PBEsol ΔSCF on r2SCAN+rVV10 geometries run on (-111)-oriented monoclinic HfO2 with a hydroxylated surface holding 2.3 terminal OH, 2.3 bridged OH and 2.3 H2O per square nanometre, surface Hf atom (bonded to 6 O, and to F of the adsorbate; 2.0 Å below the adsorbate-free surface's top heavy atom; one of 2 alike) beside intact adsorbed MoF6, coverage 0.76 per nm² (remark: its lab check passed, but had no case like this; a bond of the surface opens; less sure for a transition metal in a compound) finished: core-level Hf 4f7/2 binding-energy shift (relative to the substrate's own line) = 0.25 eV
optB86b-vdW on r2SCAN geometries run on Mo3Si (#223), Nb hopping between interstitial positions (remark: not checked against measurements) finished: migration barrier (in all three dimensions) = 1.55 eV, solution energy at the highest saddle (against bulk Nb) = 8.54 eV, energy of the true interstitial above the lowest form, where it takes a host atom's site = 1.03 eV, migration barrier as a true interstitial, never resting on a host atom's site = 0.98 eV
TASK on r2SCAN geometries run on Sn-doped BAs (F-43m, 5.7×10²⁰ cm⁻³, 1.56% of B sites substituted), periodic array of neutral dopants, at the undoped r2SCAN lattice, no spin-orbit coupling (remark: not checked against measurements) finished: dopant scattering potential for electrons (rms matrix element times cell volume, between states 0.66 Å⁻¹ apart and 0.01 eV from the band edge) = 4 eV Å³
HSE06 + one-dimensional multiphonon theory run on anatase TiO2 (I41/amd), vacancy of Ti, net spin 1 μB at charge -3 and 0 μB at charge -4 (remark: one charge is never the lowest (negative U); the host also self-traps holes; from an extrapolated curve; near or past the s-wave limit, so it only shows fast capture; such values missed their lab check badly, and real capture can be far faster) finished: direct multiphonon capture cross-section at 300 K (hole capture at charge -4) = 1.8e-13 cm², direct multiphonon capture cross-section at 150 K (hole capture at charge -4) = 3.8e-13 cm², direct multiphonon capture cross-section at 450 K (hole capture at charge -4) = 1.1e-13 cm², direct multiphonon capture coefficient at 300 K (hole capture at charge -4) = 1.7e-06 cm³/s, activation energy of the capture cross-section near 300 K (hole capture at charge -4) = -0.03 eV
r2SCAN+rVV10 run on planar-constrained layered-hexagonal Al0.67Sc0.33N:As (As on 4.17% of anion sites), stress-free, one quasi-random Al32Sc16N46As2 cell finished: mean Bader charge of Al = 2.50 e, mean Bader charge of Sc = 1.86 e, mean Bader charge of N = -2.30 e, mean Bader charge of As = -1.91 e
LAK on r2SCAN geometries run on amorphous In-Zn oxide (In:Zn = 2:1), In atom (bonded to 5 O and 1 H; to 5 O without the defect; 1.87 Å from the defect) at interstitial H (charge -1; as H on metal; nearest metals In at 1.8 Å, In at 1.9 Å, Zn at 2.6 Å, In at 3.2 Å and Zn at 3.5 Å) (remark: such values missed their lab check, which had only other elements; a learned potential made the glass; usually not the lowest form at this charge) finished: quadrupole coupling C_Q of ¹¹⁵In = 118 MHz
rev-vdW-DF2 run on α-cristobalite SiO2(101) with 4.9 single silanols per nm², band of the Si-O stretch of OH bonded to Hf and Si (mixed with the torsion of OH bonded to Si; 2 modes per cell) at the reacting site before the step Hf-O-H* + Ti(OMe)4 → Hf-O-Ti(OMe)3* + MeOH (earlier: HfCl4 binds at O-H and loses Cl as HCl, then H2O replaces the grafted group's Cl with OH, releasing HCl (three times)), 1.6 nm² cell finished: mean length of the stretching bonds = 1.682 Å
DFT (r2SCAN) run on amorphous Ga-Zn oxide (Ga:Zn = 1:5), Zn atom (bonded to 4 O; 2.89 Å from the defect) at interstitial H (charge -1; as a hydroxyl; nearest metals Ga at 2.2 Å, Ga at 2.5 Å, Zn at 2.6 Å, Zn at 2.6 Å and Zn at 2.9 Å) (remark: not checked against measurements; a learned potential made the glass; it may ionize in a larger cell; metals trap two of the electrons, and in HSE06 such forms are almost never as stable as charge +1; without the cell's charged background, about 0.2 eV higher per unit of positive charge; with the core hole its sign may differ) finished: initial-state Zn 1s binding-energy shift (relative to its element's mean in the defect-free film) = 0.19 eV, initial-state Zn 1s binding-energy shift (relative to the same atom without the defect) = -0.08 eV
hybrid DFT (HSE06) run on monoclinic ZrO2 (P21/c), Ir on Zr's site, charge +3, spin 2, about C1 symmetry, nucleus: Ir with 6 O at 1.86 to 2.00 Å, part of the defect and with the most spin (remark: transition-metal guests' couplings missed their lab check; much of the isotropic part may be the PAW potential's error; the PAW potential made test molecules' isotropic parts too large; the orbital term is left out, and may be large; the isotropic part lacks core polarization; in a test radical the isotropic part was over 25% off the all-electron value) finished: principal ¹⁹³Ir hyperfine value (smallest in size) = -54.5 MHz, principal ¹⁹³Ir hyperfine value (middle in size) = -56.1 MHz, principal ¹⁹³Ir hyperfine value (largest in size) = -56.6 MHz
rev-vdW-DF2 run on Co(tmeda)Cl2 adsorbed on Si-terminated CoSi2(111) precovered with 2.7 N(CH3)2 per nm², 1.49 nm² cell, tmeda: tetramethylethylenediamine (remark: this method missed its lab check on clean surfaces; a bond is so stretched that an adsorbate may be little more than its pieces; includes a transfer of charge that depends on the cell, and is probably overstated) finished: adsorption energy (negative if bound) = -1.75 eV
r2SCAN-D4/SMD//B3LYP-D4 run on hydrolysis of the Al–Sb bond in the AlSb cluster model Al(OH)2(H2O)-SbH2 by H2O in aqueous solution, 3 further explicit waters, in pure water, hydrolysis (remark: this method missed its lab check; includes the metal's uptake of water; the metal may hold too few waters) finished: Gibbs energy of the second transition state relative to the separated reactants (H transfer, 25 °C) = -19.1 kJ/mol
HSE06 on r2SCAN geometries run on amorphous In-Ga-Zn oxide (In:Ga:Zn = 5:1:6), O atom (bonded to 2 In and 2 Zn at 1.94 to 2.15 Å), defect-free, quenched sample 6 (remark: such values missed their lab check; a learned potential made the glass) finished: quadrupole coupling C_Q of ¹⁷O = -3.46 MHz
TASK on r2SCAN geometries run on cerium-doped rutile GeO2 (P42/mnm), 6.25% Ge-site substitution, 2.2×10²¹ cm⁻³, periodic array of neutral dopants, at the undoped r2SCAN lattice, site symmetry mmm, no spin-orbit coupling (remark: the same calculation in HSE06 missed its lab check; another form is close in energy, and other methods may prefer it; other states lie between the host-like edges) finished: theoretical change in the band gap on doping (between the host-like band edges) = 0.358 eV
r2SCAN+rVV10 run on W(110)–O(2×1), 0.5 ML, 3-fold hollow, etch step *W + *OH + HBr(g) → *W-Br + H2O(g) (HBr turning OH into H2O; once the site has reacted with 1 HBr), 1.13 nm² cell (remark: not checked against measurements; other bonds change too) finished: reaction energy (from the separated reactants to the separated products) = -0.58 eV, reaction energy (from the separated reactants to the separated products, at the best site found) = -0.63 eV, reaction energy (from the separated reactants to the adsorbed products, before desorption) = -1.31 eV, desorption energy of the gaseous product = 0.73 eV
harmonic transition-state theory on r2SCAN+rVV10//rev-vdW-DF2 run on reaction Ru(cyclo[CCHCHCHCH])(Cp)* → Ru(Cp)* + cyclo[CCHCHCHCH]* on Ru(10-11) (remark: the same calculation in rev-vdW-DF2 missed its lab check on barriers; an adsorbate's ring lies on the surface, and has nearly left its metal) finished: log10 of the forward rate constant in s⁻¹ (200 °C) = 6.6, log10 of the forward rate constant in s⁻¹ (300 °C) = 7.7, log10 of the forward rate constant in s⁻¹ (400 °C) = 8.4
DFT (PBEsol) run on tetragonal (P42/nmc) ZrO2 with uncompensated vacancies on 1.56% of the O sites, clamped to the polar phase's (111) plane at +2% biaxial strain, in its own lowest orientation, Zr32O63 cell (remark: not checked against measurements) finished: theoretical band gap (counting any defect levels) = 1.32 eV
HISS run on ordered Hf0.5Zr0.5O2 (#7), Ta dopant on a Hf site, net spin 2 μB at charge -1 and 1 μB at charge -2 (remark: one charge is never the lowest (negative U); such values missed their lab check) finished: vertical photoionization energy (electron release from charge -2) = 2.13 eV
r2SCAN+rVV10 run on Si(100)-2×1 with the dangling bond of every dimer atom saturated by one H, etch step (*Si)2(*SiH)SnH + H(g) → (*Si)2SnH2 + *SiH• (H• breaking the Sn-Si dimer bond, from the Sn side; Sn in place of the reacting Si atom), 1.18 nm² cell (remark: its k-points omit Γ, so the gap may be too wide) finished: highest occupied level of the slab (before the step, relative to vacuum) = -5.16 eV, lowest unoccupied level of the slab (before the step, relative to vacuum) = -3.50 eV
HISS run on C (#227), Ge–H defect pair (Ge_C–H_i), net spin 1 μB at charge 0 and 0 μB at charge -1, in a metastable form at charge 0 (remark: the pair isn't bound at some charges; such values missed their lab check) finished: emission width at 0 K (electron capture at charge 0) = 0.30 eV, emission width at 0 K (hole capture at charge -1) = 0.26 eV
RPBE run on Si diffusion along the Σ3 (111)[1-10] symmetric tilt grain boundary in bcc Mo (remark: the same calculation in r2SCAN missed its lab check) finished: segregation energy from its most stable site in bulk Mo (negative if bound) = -0.86 eV
HISS run on an In vacancy near the interface of Al2O3 on In0.5Ga0.5As(110), 7.0 Å into the In0.5Ga0.5As from interface 2, the lower (110) face of In0.5Ga0.5As against Al2O3, at a site bonded to 4 As (remark: one site in one model; the defect moves or rebonds away from this site; the same calculation in HSE06 missed its lab check) finished: effective correlation energy U (charge +2) = -0.47 eV, effective correlation energy U (charge +1) = 0.65 eV, effective correlation energy U (charge 0) = -0.20 eV
PBEsol on r2SCAN+rVV10 geometries run on a free-standing (001) film of 6 cation layers cut from polar orthorhombic (Pca21) ZrO2, polar axis c, 1×2 cell, with 2 × (OH⁻ added on the positive face and H⁺ added on the negative face), doped with 2 Dy for Zr and 1 O vacancy per 53 Å² cell, dopants in the outermost cation layer at the polarization's positive face (remark: not checked against measurements; includes a lasting rearrangement of the host; sensitive to the arrangement of H) finished: change on doping in the vacuum-level step (polarization's positive face minus polarization's negative face) = 0.20 eV
r2SCAN+rVV10 run on indium-doped HfO2 in the polar Pca2_1 phase, In on 6.25% of cation sites with compensating V_O on 1.56% of O sites, (001) film at 0% biaxial strain, one quasi-random Hf30In2O63 cell, uniform polarization reversal with the polar and spacer layers swapping roles (remark: this method missed its lab check; real films switch at far lower fields) finished: intrinsic coercive field from the path's steepest slope (forward) = 15.6 MV/cm, intrinsic coercive field from the path's steepest slope (backward) = 14.9 MV/cm
G0W0@ωB97X-D3(BJ)//ωB97X-D3(BJ) run on gaseous AlCl2(NH2), name: amidodichloroaluminium finished: binding energy of occupied level 1 (counted from the highest, with levels of like energy grouped) = 10.7 eV
DFT (r2SCAN) run on non-crystalline In–Ga–Zn oxide with [In]:[Ga]:[Zn] = 10:1:1, 12 O atoms (those within 4 Å of the defect) at an O vacancy holding one H (charge +1; as H on metal; the missing O was bonded to 2 In and 1 Ga; nearest metals Ga at 2.0 Å, In at 2.3 Å, In at 2.7 Å, Zn at 3.7 Å and Ga at 3.8 Å) (remark: not checked against measurements; a learned potential made the glass; without the cell's charged background, about 0.2 eV higher per unit of positive charge) finished: mean initial-state O 1s binding-energy shift (relative to the same atoms without the defect) = 0.11 eV
DFT (r2SCAN) run on amorphous In-Ga mixed oxide with a molar In-to-Ga ratio of 1:1, Ga atom (neighbours O at 1.85, 1.86 and 1.86 Å; nearest metal Ga at 3.05 Å; 1.95 Å from the defect) with the most spin in its sphere at an O vacancy holding one H (charge 0; as H on metal; the missing O was bonded to 2 In and 1 Ga; nearest metals Ga at 2.0 Å, In at 2.0 Å, In at 2.1 Å, In at 3.7 Å and Ga at 3.7 Å) (remark: a learned potential made the glass; it may ionize in a larger cell; this form is never the stable one in HSE06) finished: net s spin on the atom (in its PAW sphere) = 0.139 electrons, net p spin on the atom (in its PAW sphere) = 0.101 electrons, net d spin on the atom (in its PAW sphere) = 0.004 electrons
RPBE on rescaled r2SCAN geometries run on one additional F atom incorporated in an amorphous Ta50Si20N30 matrix, mean over cells, without zero-point energy (remark: not checked against measurements; for H in metallic glasses such barriers are mostly above the measured ones; a learned potential made the glass) finished: activation energy of permeation (per atom, from F2 gas) = -0.43 eV
r2SCAN ΔSCF on r2SCAN+rVV10 geometries run on bare TiN(100), surface Ti atom (bonded to 5 N, and to C of the adsorbate; 0.2 Å above the adsorbate-free surface's top heavy atom) beside the adsorbed product of the step InMe3 → InMe2* + Me*, coverage 0.86 per nm² (remark: its lab check passed, but had no case like this; its calibration, in a metal, may not carry over; the product may have lower forms) finished: core-level Ti 2p3/2 binding energy (from the Fermi level, calibrated to one measured line) = 455.16 eV
BEEF-vdW on rescaled rev-vdW-DF2 geometries run on N migration at Cu(110) (toward the bulk), 1.8 N atoms/nm², from its most stable site on the surface to that up to 2.15 Å deep (remark: the same calculation in rev-vdW-DF2 missed its lab check) finished: overall barrier (without zero-point energy) = 0.59 eV
r2SCAN+rVV10 on rev-vdW-DF2 geometries run on bare RuAl(110), ordered monolayer of the alcohol C18H38O (R-OH → RO* + ½ H2, R = octadecyl), 3.19 molecules per nm², 2 per cell (remark: not checked against measurements; r2SCAN+rVV10's magnetism here may be an artefact) finished: reaction energy per molecule (from the uncoated surface and the gas, negative if favourable) = -2.51 eV, work function of the uncoated surface = 4.82 eV
transition-state theory with Eckart tunneling on r2SCAN-D4//ωB97X-D3(BJ) run on gas-phase ligand exchange TaH3Cp2 + SiH2Cl2 → TaH2Cp2Cl + SiH3Cl (remark: not checked against measurements; part of the path wasn't followed, so the barrier may be higher) finished: log10 of the rate constant in cm³ molecule⁻¹ s⁻¹ (100 °C, high-pressure limit) = -26.6, log10 of the rate constant in cm³ molecule⁻¹ s⁻¹ (200 °C, high-pressure limit) = -24.1, log10 of the rate constant in cm³ molecule⁻¹ s⁻¹ (300 °C, high-pressure limit) = -22.5, log10 of the rate constant in cm³ molecule⁻¹ s⁻¹ (400 °C, high-pressure limit) = -21.3
rev-vdW-DF2 run on reaction of adsorbed cyclo[C(CH3)CH(O)CHCHCH] with adsorbed O to adsorbed cyclo[C(CH3)CH(O)CHCCH] and OH on Ir(100) (remark: the barrier may be too low, as DFT didn't follow the whole path) finished: C-H distance in the transition state (breaking bond) = 1.61 Å, H-O distance in the transition state (forming bond) = 1.07 Å, magnitude of the transition state's imaginary frequency (rigid slab) = 202 cm-1, net Bader charge on the adsorbate in the transition state = -1.12 e, zero-point correction to the forward barrier = -0.12 eV